{"compound": "TiF2Cl2", "space_group": "Cmmm", "system": "-0.5% biaxial strain in the (010) plane", "method": "rev-vdW-DF2", "calculated minimum direct band gap [eV]": 1.204}
{"compound": "Co₄TiAl₃", "space_group": "Im3̄m, No. 229", "system": "same cell size and shape as Co₄Al₃Fe", "method": "LDA", "average DOS within approximately ±0.2 eV of the Fermi level [states/eV per atom]": 0.519, "maximum atom-resolved spin moment [Bohr magnetons]": 0.000}